Ga2Ge3Se [I-4m2] | r²SCAN+rVV10 | net moment: 0.0 μB/atom
fersmite (calcium metaniobate), (310) slab | DFT (r2SCAN) | surface energy: 1.1 J/m2
In3TeS2Cl3 [Cmc21] | r²SCAN+rVV10 | density: 4.22 g/cm³ | energy above competing phases: 60 meV/atom | cohesive energy: 3.24 eV/atom
BaSr7Ac8Ga8Ti8O48 [F-43m] | PBE0 | energy of formation: -3.1 eV/atom
Ta2ZnC [P63/mmc] | DFT (PBEsol) | volume: 14 Å³/atom
Nb5TcNi2B6 [Amm2], spin-orbit: if heavy | DFT (r2SCAN) | resistivity at 300 K of a square wire 8 nm wide in r2SCAN, with any correction for spin-orbit coupling: 40.1 μΩ cm
CaFe2O4-type strontium yttrate | G0W0 from r²SCAN | calculated least direct gap by G0W0, before the exciton: 6.05 eV
Sc3ZnAl7Ge [P-1] | DFT (r2SCAN) | phonon-limited resistivity at 300 K: 11 μΩ cm
Cu5Zn4Al [R-3m] | DFT (r2SCAN) | bulk modulus: 136 GPa
beta-HgS [F-43m] | Boltzmann transport at a constant relaxation time (r²SCAN's bands fitted to HSE06's, with spin-orbit coupling) | ratio of the best axis's peak power factor with electrons at 300 K to the worst axis's at that doping: 1.0 | ratio of the best axis's peak power factor with holes at 300 K to the worst axis's at that doping: 1.0 | complexity factor with 10²⁰ holes per cm³ at 300 K: 3.6
Ag2HgCl4 [Cmmm] | r²SCAN+rVV10 | volume: 23 Å³/atom
Ni5Cu2Be5Zn2 [Pmm2] | DFT (r2SCAN) | calculated band gap: 0.0 eV